Calculated properties

Ru(0001) surface with a 1/4 ML p(2×2) oxygen adlayer in hcp hollow sites, W atom (bonded to O and 4 Cl, and to O of the surface) of intact adsorbed WOCl4, adsorption density 0.99 nm⁻² / r2SCAN+rVV10 (remark: at best metastable, as a reacted form is lower) / bond length W-O 1.75 Å / shortest bond length W-Cl 2.30 Å / longest bond length W-Cl 2.62 Å / bond length W-O (to the surface) 2.02 Å / height above the adsorbate-free surface's top heavy atom 1.5 Å